Calculated properties

compound, space group, case, experiment, functional, κL along the c axis at 300 K from the phonon BTE with PBEsol [W m-1 K-1]
SrZnOTe, P63mc, temperature: 300, -, GGA-PBEsol, 1.96
rocksalt GaN, -, "temperature: 300, grain: 50", GaN (P63mc): thermal conductivity = 200 W/(m K) (along c), GGA-PBEsol, 8.86